Simulation summary

| formula | space group | system | functional | remark | result |
|---|---|---|---|---|---|
| a 5-atom Pt cluster on Mo(110) | - | lowest flat-lying form | r²SCAN+rVV10 | - | closest Pt···Pt contact within the cluster 2.70 Å; shortest adsorbate–Mo(surface) distance 2.51 Å; sum of the Bader charges of the cluster atoms -3.56 e; m_s of the cluster (Hirshfeld, net) 0.0 μ_B; cluster adhesion energy referenced to the unrelaxed gas-phase cluster in its supported shape (positive means bound) 25.34 eV |
| GaInO4Zn | P2/m, No. 10 | O–Hf defect pair (O_i–Hf_In), Ga and Zn ordered in rows, charge 0, spin 1/2, on the In site with 6 O at a mean 2.19 Å, about Cs symmetry, nucleus: Hf with 7 O at 2.08 to 2.19 Å, part of the defect, 2.08 Å from the atom with the most spin | DD-PBE0 on HSE06 geometries | this charge is never the stable one | net unpaired spin inside the atomic Voronoi polyhedron -0.019 electrons |
| breakdown of CHCHCHCHC already adsorbed on ruthenium (0001) into CHCHCHC* and CH* | - | - | RPBE//rev-vdW-DF2 | not checked against measurements | ΔE_rxn (species adsorbed separately) -0.12 eV |
| gas-phase OH⁺ formation via e⁻ + HfF(OH)2 → HfF(OH) + OH⁺ + 2e⁻ | - | - | CCSD(T)//ωB97X-D3(BJ) | not checked against measurements | thermochemical threshold at 0 K 18.28 eV |
| clean β-Si3N4(10-10) slab | - | surface Si atom (bonded to 4 N; 0.7 Å below the surface's top heavy atom; one of 12 alike) | r²SCAN+rVV10 | - | shortest Si–N bond length 1.62 Å; longest Si-N bond distance 1.78 Å |
| Tl-doped InGaZnO4 (R3m, 11.1% of Ga sites substituted, 1.4×10²¹ cm⁻³) | - | crystal with Ga and Zn segregated by layer, superlattice of neutral dopant atoms, dopant-free r2SCAN cell parameters | r2SCAN meta-GGA | not checked against measurements | mean stress-free linear lattice strain 0.571 %; stress-free strain along c 0.291 %; eigenstrain perpendicular to the c axis 0.710 %; linear lattice strain per unit dopant concentration 4.19 Å^3; calculated lattice-strain component of ΔE_g upon doping -0.059 eV |
| the gas-phase reaction GeEt4 + H2S → GeEt3(SH) + C2H6 | - | - | ωB97M(2)//PBE0-D3(BJ) | not checked against measurements | ΔrH(298 K) -74.0 kJ/mol |
| CH3CCHC(CH2)O adsorbed on the Co/Si-terminated CoSi(100) surface | - | - | rev-vdW-DF2 | - | d(C_ads–Co_surf), shortest 2.07 Å; d(O_ads–Si_surf), shortest 1.79 Å; d(C_ads–Si_surf), shortest 1.91 Å; maximum C–C bond distance in the adsorbate 1.51 Å; C–O bond length in the adsorbate 1.34 Å |
| CuGeZr | Pnma, No. 62 | geometry optimized at the r²SCAN level, axis convention b < a < c | LAK + Boltzmann transport with a constant mean free path | not checked against measurements | orbital magnetoresistance with the field perpendicular to the current (three-axis average, field × mean free path = 100 T nm) 1.6 %; orbital magnetoresistance with the field perpendicular to the current (three-axis average, field × mean free path = 1000 T nm) 44 %; longitudinal orbital MR ratio [ρ(B) − ρ(0)]/ρ(0) at Bℓ = 100 T nm, three-axis mean 0.99 %; longitudinal orbital MR ratio [ρ(B) − ρ(0)]/ρ(0) at Bℓ = 1000 T nm, three-axis mean 27 % |
| clean (110) facet of W | - | (cyclopentadienyl)trimethoxohafnium adsorbed on a full inhibitor layer of (dimethylamino)trimethylsilane (bound by SiMe3(NMe2) → SiC5H14N* + ½ H2; 2.0 per nm²), A = 1.48 nm² per cell | transition-state theory on r²SCAN+rVV10 | not checked against measurements; with estimated vibrations | Arrhenius desorption activation energy of the intact molecule at 250 °C 0.58 eV; log10 of the prefactor of molecular desorption in s⁻¹ at 250 °C 18.3; log10 of the rate constant for non-dissociative desorption in s⁻¹ at 150 °C 11.4; log10 of the rate constant for non-dissociative desorption in s⁻¹ at 250 °C 12.7 |
| amorphous Ga-Zn-O with Ga:Zn = 5:1 | - | O atom (bonded to 3 Ga at 1.84 to 1.89 Å), undefected host, quenched structure no. 2 | HSE06 on r²SCAN geometries | such values missed their lab check; a learned potential made the glass | ¹⁷O quadrupolar coupling constant C_Q 6.61 MHz |
| the reaction BF2* → BF* + F* on Rh(111) | - | - | rev-vdW-DF2 | this method missed its lab check | forward activation barrier from the adsorbed reactant 0.91 eV |
| Si(100)-2×1 with the dangling bond of every dimer atom saturated by one H | - | etch step (*O)(*Si)(*SiH)SiH + HCl(g) → (*Si)(*SiH)SiHCl + *OH (HCl breaking the Si-O back bond; O inserted in one of its back bonds), simulation cell of 1.18 nm² | transition-state theory on HSE06-D3(BJ)//r²SCAN+rVV10 | r2SCAN+rVV10 missed its lab check on barriers | log10 of the reaction rate per free site in s⁻¹ from the gas phase at 1 Torr and 25 °C -10.7; log10 of the reaction rate per free site in s⁻¹ from the gas phase at 1 Torr and 250 °C -5.0; log10 of the reaction rate per free site in s⁻¹ from the gas phase at 1 Torr and 600 °C -1.9; log10(k/s⁻¹) for barrier crossing from the adsorbed state at 25 °C -6.4; log10(k/s⁻¹) for barrier crossing from the adsorbed state at 250 °C 1.4; log10(k/s⁻¹) for barrier crossing from the adsorbed state at 600 °C 5.5 |
| α-Al2O3 | R-3c, No. 167 | Fe substituting for Al, within the relaxation time approximation at 300 K, 1 × 10^20 defects per cm^3, each with charge +2 and 3 unpaired electrons, no scattering by free carriers | PBEsol (partly with r²SCAN force constants) + T-matrix and Boltzmann transport | the same calculation in r2SCAN missed its lab check on dopants that give free carriers; the defect's scattering is probably a little low; leaves out scattering by the defect's spin or reorientation | frequency below which phonons contribute 50% of κ_L 4.3 THz; cutoff phonon mean free path for 50% accumulation of κ_lat 57 nm |
| amorphous HfO2 film surface with an areal OH density of 6.7/nm² | - | reaction HfCl4 → HfCl3* + Cl* at a full inhibitor layer of HCOOH (bound by HCOOH + OH* → CHO2* + H2O; 6.7 per nm²), less one molecule per cell,, A = 1.19 nm² per cell | r²SCAN+rVV10 | not checked against measurements; from a constrained structure, not a true saddle; one patch of a glass that a learned potential made | apparent barrier (transition state vs. separated reactants) -0.59 eV; activation energy from the adsorbed state 0.74 eV; transition-state energy difference between the inhibited and uninhibited surfaces (inhibited − uninhibited, each at its best site) 1.68 eV |
| α-cristobalite SiO2(101) with a single-silanol density of 4.9 nm⁻² | - | reaction O-SiH2I* + NH2 → O-SiHI* + NH3 (hydrogen abstraction by a radical; following O-H* + SiH2I2 → O-SiH2I* + HI; the grafted Si is bonded to one O of the surface), in-plane supercell area of 1.63 nm² | HSE06-D3(BJ)//r²SCAN+rVV10 with a CCSD(T) cluster correction | not checked against measurements; depends by tenths of an eV on whether the radical is hydrogen-bonded; depends on whether the radical takes a hydrogen bond | energy barrier relative to the adsorbed reactants 0.29 eV; ΔE‡ relative to separated reactants -0.30 eV; E_a,rev (from adsorbed products) 1.17 eV; overall E_a (max. rise from any state to a later state, incl. desorption) 0.64 eV |
| gaseous [Sr(OEt)2]2 | - | - | PBE0-D3(BJ) | - | shortest Sr–O bond distance between the central atom and a ligand 2.178 Å; longest Sr-O bond length, centre to ligand 2.544 Å; intrinsic atomic orbital charge on the central Sr 1.83 e; Bader charge of the central Sr atom 1.64 e; central atom–central atom distance 3.189 Å |
| the reaction Ir(CH2CHCH2)2* + O* → Ir(CH2CHCH2)* + CH2CH(CH2)O* on Ir(111) | - | - | r²SCAN+rVV10//rev-vdW-DF2 | the same calculation in rev-vdW-DF2 missed its lab check; the barrier may be far too high, as the path may not begin at the reactant's lowest pose; only an estimate, as no saddle converged | ΔE‡ from the separately adsorbed reactants 2.00 eV |
| monoclinic ZrO2 | P21/c | Bi on Zr's site, charge -1, atom: Zr with 7 O at 2.00 to 2.27 Å, 4.0 Å from the defect | r²SCAN ΔSCF | such values missed their lab check, which had only other elements | Zr 3d XPS chemical shift relative to the defect-free host -0.30 eV; initial-state contribution to the Zr 3d core-level shift relative to the perfect crystal -0.25 eV; final-state contribution to the Zr 3d core-level shift relative to the perfect crystal -0.05 eV |
| zinc blende AlSb | - | Si substituting for Sb, q = -1, n_def = 1 × 10²⁰ cm⁻³, no scattering by free carriers | PBEsol (partly with r²SCAN force constants) + T-matrix and Boltzmann transport | the same calculation in r2SCAN missed its lab check on dopants that give free carriers | LTC at 300 K with the defect modelled solely by its mass difference ΔM 27.7 W/m·K |
| amorphous In-Ga-Zn oxide (In:Ga:Zn = 1:3:2) | - | In atom (bonded to 5 O and 1 H; to 6 O without the defect; 1.81 Å from the defect) at interstitial H (charge -1; as H on metal; nearest metals Zn at 1.7 Å, In at 1.8 Å, Ga at 2.8 Å, In at 3.2 Å and Zn at 3.2 Å) | LAK on r²SCAN geometries | such values missed their lab check, which had only other elements; a learned potential made the glass; the structure isn't a minimum in HSE06; usually not the lowest form at this charge | ¹¹⁵In quadrupolar coupling constant C_Q 297 MHz |
| polar orthorhombic (Pca21) ZrO2 with Gd on 6.25% of the cation sites and compensating vacancies on 1.56% of the O sites | - | stress-free, one quasi-random Zr30Gd2O63 cell, lowest unconstrained path found for polarization reversal in 32 formula units | HSE06 on r²SCAN+rVV10 geometries | not checked against measurements | activation barrier for ferroelectric switching 15.1 meV per formula unit |
| amorphous Ga-Zn-O with Ga:Zn = 1:2 | - | Zn atom (neighbours O at 1.94, 1.95, 1.97 and 1.99 Å; nearest metal Ga at 2.83 Å; 2.58 Å from the defect) at interstitial H (charge 0; as H on metal; nearest metals Zn at 1.8 Å, Zn at 1.8 Å, Zn at 2.0 Å, Zn at 2.6 Å and Ga at 2.8 Å) | HSE06 on r²SCAN geometries | a learned potential made the glass; the structure isn't a minimum in HSE06; the isotropic part lacks core polarization; this form is never the stable one in HSE06 | A_iso(⁶⁷Zn) -7.9 MHz; smallest-magnitude ⁶⁷Zn A-tensor principal component -7.7 MHz; intermediate-magnitude principal value of the ⁶⁷Zn hyperfine tensor -8.0 MHz; principal ⁶⁷Zn hyperfine coupling constant of largest magnitude -8.1 MHz |
| decomposition of adsorbed SiH2Cl2 to adsorbed SiHCl2 and adsorbed H on silicon-terminated HfSi(210) (indexed with b < c < a) | - | - | harmonic transition-state theory on optB88-vdW//rev-vdW-DF2 | the same calculation in rev-vdW-DF2 missed its lab check on barriers; it probably has a faster way to split | 200 °C forward rate constant, log10(k/s⁻¹) 11.3; 300 °C forward rate constant, log10(k/s⁻¹) 11.6; 400 °C forward rate constant, log10(k/s⁻¹) 11.8; log10 of the reverse rate constant in s⁻¹ at 300 °C, per site at unit coverages 9.5; log10 of the reactive uptake coefficient per gas-surface collision at T = 300 °C 0.0 |
| polar orthorhombic (Pca21) Hf0.5Zr0.5O2 with In on 3.12% of the cation sites and Ta on 3.12% of the cation sites | - | stress-free, one quasi-random Hf15Zr15InTaO64 cell, uniform polarization reversal with oxygen crossing the cation planes, through Pbcm | HSE06 on r²SCAN+rVV10 geometries | - | calculated band gap E_g (at the transition state) 5.3 eV |
| clean AlN(10-10) slab | - | surface Al atom (bonded to 4 N, and to Mg of the adsorbate; 0.9 Å below the adsorbate-free surface's top heavy atom) beside intact adsorbed MgCp2, adsorption density 1.08 nm⁻² | PBEsol ΔSCF on r²SCAN+rVV10 geometries | its lab check passed, but had no case like this; partly dissociated, with a bond stretched by over 18% | Al 2p3/2 relative binding energy (substrate line set to zero) -0.09 eV |
| SiF* dissociation to F* + Si* over Si-terminated TaSi2(10-12) | - | - | rev-vdW-DF2 | this method missed its lab check; the surface itself rearranges; the barrier may be too low, as DFT didn't follow the whole path; a much lower path may exist | forward activation barrier from the adsorbed reactant 1.20 eV |
| gaseous bis(hexafluoroacetylacetonato)palladium (Pd(hfac)2) | - | C atom (bonded to 3 F and C; one of 4 alike), free molecule | PBEsol ΔSCF on r²SCAN+rVV10 geometries | its lab check passed, but lacked some of these elements | C 1s core-electron binding energy (CEBE) relative to vacuum after calibration to a single measured line 298.42 eV; E_B(C 1s) − E_B(C 1s of C bonded to 4 H in gas-phase CH4) 7.58 eV |
| freestanding (110)-oriented film of rocksalt MgO (Fm-3m, 10 cation layers thick) | - | lattice relaxed parallel to the surface, original as-cut areas, both faces bare | one-shot HSE06 on r²SCAN+rVV10 orbitals and geometries | this method missed its lab check; the k-mesh can miss a band edge | ionization energy (IE) from the bulk VBM to the mean vacuum level of the two faces 6.57 eV |
| short-circuited NiAl/BaTiO3/NiAl (001) heterostructure with Ni-terminated NiAl and with BaTiO3 in the tetragonal P4mm phase | - | 16 cation planes thick, ending in TiO2 below and BaO above, CsCl-type NiAl strained to fit the film, abrupt single-domain model, polarized toward the top interface | LDA on r²SCAN+rVV10 geometries | not checked against measurements; a band edge is near the Fermi level in r2SCAN+rVV10, so carriers may spill into the film | internal electric field along the film normal (positive along the polarization) -0.2 MV/cm |
| wurtzite GaN with Mg on 8.33% of the cation sites and Ti on 8.33% of the cation sites | - | (0001) film at +2% biaxial strain, one quasi-random Ga40Mg4Ti4N48 cell | r2SCAN meta-GGA | not checked against measurements | a-axis lattice parameter 3.275 Å; c-axis lattice parameter 5.122 Å |
| regular Si-O bond near the interface of Si4O5N2 on Si(001) | - | 0.7 Å into the Si from interface 1, total charge 0, reaction: Si-O + HF → Si-F + H-O | HSE06 + transition-state theory with a kT/h prefactor | one path at one site in one model; not checked against measurements | log10(k_forward [s⁻¹]), ZPE included, at 125 °C 8.8; log10(k_forward [s⁻¹]), ZPE included, at 400 °C 10.7; log10 k_r (s⁻¹, ZPE-corrected, T = 125 °C) -4.9; log10 k_r (s⁻¹, ZPE-corrected, T = 400 °C) 2.6 |